Calculated properties

According to HSE06+D3(BJ), SiSTe (P21/c) has a conduction-band effective mass of 0.49 mₑ.